First-principles data

CuPbSrO3 (Imm2), under an applied pressure of 2.5 GPa by PBE+D3 → volume 14.9 Å³ per atom
simple cubic Bi (Pm-3m) by PW91 → N(E) within ~0.2 eV of E_F 0.563 states/eV per atom, average band velocity magnitude at E_F 16.56 10⁵ m/s
WZ aluminium arsenide by PBE → wavenumber of the lowest-lying optical phonon at the Brillouin zone centre (negative if imaginary) 70.86 cm⁻¹, mean electronic dielectric constant ε_∞ 9.444 [experimental value: AlAs (sphalerite, F-43m): electronic permittivity = 8.16 (extrapolated to high frequency)]
ZrHfSr2O6 (P4/mmm), under an applied pressure of 5 GPa by r2SCAN → average electron effective mass 0.50 m₀